Y$_2$CoMnO$_6$ [Cm, No. 8]
functional: HSE
volume: 12.5 Å³ per atom

CeBiMg$_2$Mo$_6$O$_{24}$ [P2$_1$, No. 4]
functional: r²SCAN
volume: 18.2 Å³ per atom